Calculated properties

Calculations on the etch step (*N)SiF3 + H(g) → *N• + SiHF3(g) (H• breaking the last Si-N back bond, from the Si side; once the site has reacted with 2 HF) on β-Si3N4(0001) with 6.0 × 10¹⁴ F/cm² and 6.0 × 10¹⁴ NH/cm² (simulation box with 1.50 nm² in-plane area) with HSE06-D3(BJ)//r2SCAN+rVV10 with a ωB97M-V cluster correction (remark: not checked against measurements) yield an adsorption energy before reaction (negative if bound) of 0.02 eV, a reaction energy (from the separated reactants to the separated products) of 0.96 eV, a reaction energy (from the separated reactants to the adsorbed products, before desorption) of 0.55 eV and a desorption energy of the gaseous product of 0.41 eV. Calculations on monoclinic (P21/c) HfO2 with Ti on 12.5% of the cation sites (clamped to the polar phase's (111) plane at +2% biaxial strain, in its own lowest orientation, one quasi-random Hf28Ti4O64 cell) with HSE06 on r2SCAN+rVV10 geometries (remark: not checked against measurements) yield a highest filled level relative to the polar Pca21 film's (aligned at the anions) of -0.06 eV and a lowest empty level relative to the polar Pca21 film's (aligned at the anions) of 0.08 eV. With DFT-HSE06, we obtain for the Mg_Ga–N_O complex in β-gallia (charge +3, spin 1/2, on the O site with 3 Ga at a mean 1.91 Å and the Ga site with 6 O at a mean 2.00 Å, about C1 symmetry, nucleus: Ga with 4 O at 1.79 to 2.03 Å, 2.76 Å from the atom with the most spin) a quadrupole coupling eQVzz/h of ⁶⁹Ga of 62.3 MHz, a field-gradient asymmetry η of 0.17, a net spin on the atom (in its Voronoi cell) of 0.009 electrons, a net s spin on the atom (in its PAW sphere) of 0.002 electrons, a net p spin on the atom (in its PAW sphere) of 0.007 electrons and a net d spin on the atom (in its PAW sphere) of 0.002 electrons. Calculations on Mo_Si near the a-SiO2/monolayer MoS2 interface (4-coordinated site (all O) in amorphous SiO2, 4.2 Å away from interface 2) with HSE06+D3(BJ) (remark: one site in one model; shallow levels aren't counted) yield a stable charge with the Fermi level at the VBM of monolayer MoS2 of 1 e and a stable charge with the Fermi level at the CBM of monolayer MoS2 of 0.00 e. Calculations on polar orthorhombic (Pca21) ZrO2 with Ga on 3.12% of the cation sites and V on 3.12% of the cation sites (stress-free, one Zr30GaVO64 SQS, homogeneous ferroelectric reversal, oxygen shifting across the cation planes via the Pbcm phase) with DFT (LDA) (remark: not checked against measurements) yield a switching barrier of 119.6 meV per formula unit, an energy of the reversed state relative to the start, with the dopants left in place of -0.3 meV per formula unit and a spontaneous polarization (half the charge switched along c) of 72.4 μC/cm². With r2SCAN with half a core hole, we obtain for the O atom (of those within 4 Å) whose 1s level changes most at an O vacancy (charge +2) in amorphous In-Ga-Zn oxide (In:Ga:Zn = 2:1:3) (remark: such values missed their lab check; a learned potential made the glass; some sites include a lasting rearrangement of the glass) a scatter (1σ) of the shift of the centroid of the O K-edge absorption (over 30 sites) of 0.29 eV, a shift of the centroid of the O K-edge absorption (relative to the same atom without the defect, mean over the 3 sites where it's bonded to 3 In and 1 Zn) of -0.33 eV, a shift of the centroid of the O K-edge absorption (relative to the same atom without the defect, mean over the 5 sites where it's bonded to 1 In, 1 Ga and 2 Zn) of -0.12 eV and a shift of the centroid of the O K-edge absorption (relative to the same atom without the defect, mean over the 7 sites where it's bonded to 1 In and 3 Zn) of 0.03 eV. Calculations on niobium disilicide (NbSi2) (P6222) (C40 structure, uniaxial tension along [0001], all other stress components relaxed) with DFT-r2SCAN yield a distance between the Si-Si neighbours that the load stretches most (at 0% tensile strain) of 2.557 Å, a distance between the Si-Si neighbours that the load stretches most (at 1% tensile strain) of 2.576 Å, a distance between the Si-Si neighbours that the load stretches most (at 2.5% tensile strain) of 2.605 Å, a distance between the Si-Si neighbours that the load stretches most (at 5% tensile strain) of 2.654 Å, a distance between the Si-Si neighbours that the load stretches most (at 7.5% tensile strain) of 2.702 Å and a distance between the Si-Si neighbours that the load stretches most (at 10% tensile strain) of 2.750 Å. Calculations on interstitial C near the interface of SiO2 on 4H-SiC(1-100) (1.0 Å into the amorphous SiO2 from interface 1, bonded to 1 C + 1 O at charge +2, bonded to 1 O at charge -2) with DFT-HSE06 (remark: one site in one model; includes a wider rearrangement of the stack; its rebonding leaves an atom further out short of a bond; this method missed its lab check) yield a vertical level above valence band of 4H-SiC (charge +1 to 0) of 2.15 eV, a relaxation energy after the vertical transition (charge +1 to 0) of 0.65 eV and a mass-weighted displacement ΔQ between the charge states (+1/0) of 1.6 amu^½ Å. Calculations on As diffusion in bulk Rh with DFT-PBEsol (remark: the same calculation in r2SCAN missed its lab check) yield a migration barrier of the pair of substitutional As and a vacancy on Rh sites of 1.47 eV. Calculations on w-Zn0.67Mg0.33O with 8.33% S on the anion sublattice (fully relaxed Zn32Mg16O44S4 supercell, one special quasi-random structure) with r2SCAN+rVV10 (remark: not checked against measurements) yield an electromechanical coupling kt² of 11.4 %. With PBEsol ΔSCF on r2SCAN+rVV10 geometries, we obtain for a Ru atom (in C7H9Ru; bonded to 5 C, and to 4 Ir of the surface) of the adsorbed product of the step Ru(EtCp)2 → Ru(EtCp)* + EtCp* on bare Ir(111) (coverage 0.98 per nm²) (remark: not checked against measurements; the product may have lower forms; less sure for a transition metal in a compound) a core-level Ru 3d5/2 binding-energy shift (relative to Ru bonded to 10 C in gaseous Ru(EtCp)2, after adding the adsorbate-free surface's work function) of -0.13 eV. With optB86b-vdW on r2SCAN geometries, we obtain for Bi diffusing by the vacancy mechanism in pentatitanium trisilicide (Ti5Si3) (P63/mcm) (substitutional on the Ti site, paired with V_Ti) (remark: the same calculation in r2SCAN missed its lab check) an activation energy of diffusion at a fixed vacancy concentration of 2.01 eV. Calculations on interstitial P in TaSi2 (P6222) (under 1 bar of P2, if no compound forms) with r2SCAN+rVV10 on rescaled r2SCAN geometries (remark: not checked against measurements) yield a log10 of the solubility in P atoms per host atom (100 °C) of -46.2, a log10 of the solubility in P atoms per host atom (400 °C) of -28.0 and a log10 of the solubility in P atoms per host atom (800 °C) of -19.5. Calculations on extra O atom at an interstitial site near the amorphous Al2O3/amorphous SiO2 interface (interface 1, depth 4.7 Å into a-Al2O3, CN(Al) = 2 and CN(O) = 1 for charge +1, CN(Al) = 3 for charge -2) with HISS (remark: one site in one model; includes a wider rearrangement of the stack; the defect moves or rebonds away from this site; not converged with the cell's size; its depth differs with its charge; the same calculation in HSE06 missed its lab check) yield a transition level above valence band of amorphous Al2O3 (0/-2) of 2.51 eV. Calculations on polar Pca2₁ ZrO2 containing Tb on 6.25% of cation sites together with compensating O-site vacancies on 1.56% of O sites (cell relaxed to zero stress, single Zr30Tb2O63 SQS, lowest-energy polarization inversion path found with no imposed uniformity, 32 f.u.) with r2SCAN+rVV10 (remark: 4f levels left out) yield a volume per cation site (at the transition state) of 34.33 Å³ and a calculated band gap (at the transition state) of 4.30 eV. Calculations on B3-type GaN with cation-site occupancies of 12.5% Mg and 12.5% Ge (fully relaxed Ga36Mg6Ge6N48 supercell, one special quasi-random structure) with DFT-r2SCAN (remark: not checked against measurements) yield a lattice constant a of 4.514 Å. With ωB97M-V/C-PCM//B3LYP-D4, we obtain for neutral Si–N hydrolysis of Si(NH2)3-NH2 (Si3N4 cluster model) in water (pure water, 4 explicit water molecules added, via the associative pathway) (remark: this method missed its lab check; the change with temperature is unreliable; ωB97M-V's Si-N barriers are far below those from measured etch rates) a log10 of the Eyring rate per bond in s⁻¹ (80 °C, in pure water) of -1.1 and a log10 of the Eyring rate per bond in s⁻¹ (160 °C, in pure water) of -0.3. With PBEsol on HSE06 geometries, we obtain for an Os_Al center in wurtzite aluminium nitride (charge 0, spin 1/2, about Cs symmetry, nucleus: Os with 4 N at 2.00 to 2.14 Å, part of the defect and with the most spin) (remark: transition-metal guests' couplings missed their lab check; much of the isotropic part may be the PAW potential's error; the PAW potential made test molecules' isotropic parts too large; the orbital term is left out, and may be large; the isotropic part lacks core polarization) an isotropic ¹⁸⁹Os hyperfine coupling a of -52.9 MHz. With DFT-r2SCAN, we obtain for Cl on S's site next to Ti on Mo's site in 2H-MoS2 (P63/mmc) (2H polytype, at the measured lattice, charge -1, atom: Mo with 5 S at 2.38 to 2.40 Å and 1 Cl at 2.47 Å, 2.5 Å from the defect) a Bader charge of Mo (ground state) of 1.22 e and a change in the Bader charge of Mo (from the perfect crystal) of -0.02 e. Calculations on a bilayer of GaSe-type GaInTe2 (Te-In-Ga-Te from the bottom) on GaSe-type GaInTe2 (Te-Ga-In-Te from the bottom) sliding from AbbA BccB to AbbA CaaC stacking (stacking listed bottom to top, anions in uppercase) with optB86b-vdW (remark: the same calculation in r2SCAN+rVV10 missed its lab check; sensitive to the choice of valence shells) yield a width of a shear domain wall (Frenkel-Kontorova model) of 3.51 nm. Calculations on the gas-phase oxygen transfer Ir(C2H4)(acac) + N2O → IrO(C2H4)(acac) + N2 (acac: acetylacetonate) with PBE0-D3(BJ)//ωB97X-D3(BJ) (remark: the same calculation in ωB97M-V missed its lab check on activation energies; spin-contaminated; strong spin-orbit coupling is left out; a far lower saddle may exist) yield an activation enthalpy at 298 K (from separated reactants, singlet path) of -13.7 kJ/mol. Calculations on Nb on Al's site in Ga3AlP4 (P-43m) (an ordered alloy) with DFT-r2SCAN (remark: the spin is unsure) yield a unpaired electrons (charge +2) of 0.0, a unpaired electrons (charge +1) of 1, a unpaired electrons (charge 0) of 2, a local moment on the Nb atom (charge +1, in its PAW sphere) of 0.68 μB and a local moment on the Nb atom (charge 0, in its PAW sphere) of 1.25 μB. Calculations on interstitial H near the interface of amorphous Al2O3 on SnO(001) (4.9 Å into the amorphous Al2O3 from interface 2, bonded to 1 O at charge +1, bonded to 2 Al at charge -1, Fermi level at the VBM of SnO, against H2 molecules) with HISS (remark: one site in one model; not checked against measurements) yield a formation energy (charge +1) of 0.53 eV and a formation energy (charge 0) of 2.37 eV. Calculations on gaseous RuBr2(CO)3 (name: dibromotricarbonylruthenium) with binary-encounter-Bethe (BEB) theory on G0W0 levels//ωB97X-D3(BJ) (remark: not checked against measurements) yield a peak total electron-impact ionization cross section of 22.8 Å² and an electron energy at the peak of the ionization cross section of 74 eV. Calculations on the gas-phase dissociation BMe3(OMe2) → BMe2(OMe2) + CH3 with B2GP-PLYP-D3(BJ)//ωB97X-D3(BJ) (remark: not checked against measurements) yield a bond dissociation energy at 0 K of 4.13 eV. Calculations on polar Pca2₁ Hf0.5Zr0.5O2 containing Ba on 6.25% of cation sites together with compensating O-site vacancies on 3.12% of O sites (coherent with the (001) plane of the polar phase at -2% biaxial strain, in its own most stable orientation, one SQS supercell (Hf15Zr15Ba2O62)) with HSE06 on r2SCAN+rVV10 geometries (remark: not checked against measurements) yield a highest filled level relative to the polar Pca21 film's (aligned at the anions) of -0.08 eV and a lowest empty level relative to the polar Pca21 film's (aligned at the anions) of -0.09 eV. Calculations on polar orthorhombic (Pca21) ZrO2 with Lu on 6.25% of the cation sites and compensating vacancies on 1.56% of the O sites (clamped to the polar phase's (001) plane at -2% biaxial strain, in its own lowest orientation, one quasi-random Zr30Lu2O63 cell) with r2SCAN+rVV10 yield a mean Bader charge of Lu of 2.20 e, a mean Bader charge of Zr of 2.69 e and a mean Bader charge of O of -1.35 e. With DFT-r2SCAN, we obtain for an Mg atom inserted into amorphous W4N (initially placed in the largest voids and relaxed, averaged over sites) (remark: this method missed its lab check; a learned potential made the glass; other atoms move most in some hops; the glass settled further at some sites; single hops understate the barrier to diffusion) a barrier of the easiest single hop of 1.33 eV and a solution energy at the easiest hop's saddle (against bulk Mg) of 2.63 eV. Calculations on an O atom (bonded to 3 Ga; 3.53 Å from the defect) at an O vacancy (charge +2; the missing O was bonded to 3 Ga; nearest metals Ga at 1.8 Å, Ga at 2.3 Å, Ga at 2.4 Å, Ga at 2.5 Å and In at 3.5 Å) in indium gallium oxide (amorphous, 1 In per 5 Ga) with HSE06 on r2SCAN geometries (remark: such values missed their lab check; a learned potential made the glass) yield a quadrupole coupling C_Q of ¹⁷O of 5.36 MHz. Calculations on the reaction CH3CHNCH3* → CH3CNCH3* + H* on Al/Cu-terminated η2-CuAl(001) (axes b < c < a) with harmonic transition-state theory on rev-vdW-DF2 (remark: this method missed its lab check on barriers) yield a log10 of the forward rate constant in s⁻¹ (200 °C) of 9.4, a log10 of the forward rate constant in s⁻¹ (300 °C) of 10.1, a log10 of the forward rate constant in s⁻¹ (400 °C) of 10.6, a log10 of the backward rate constant in s⁻¹ (300 °C, per site at unit coverages) of 9.3 and a log10 of the reaction probability per collision from the gas (300 °C) of 0.0. With r2SCAN+rVV10, we obtain for interstitial Ar in alpha-MoO3 (Pnma) a distance from the Ar atom to its nearest neighbour, O (charge +2) of 2.39 Å and a distance from the Ar atom to its nearest neighbour, O (charge 0) of 2.56 Å. Calculations on the reactant complex of the gas-phase oxidative addition NiCl2 + N2H4 → Ni(NH2)2Cl2 (triplet) with PBE0-D3(BJ)//ωB97X-D3(BJ) (remark: not checked against measurements) yield an enthalpy at 298 K relative to the separated reactants of -132.7 kJ/mol.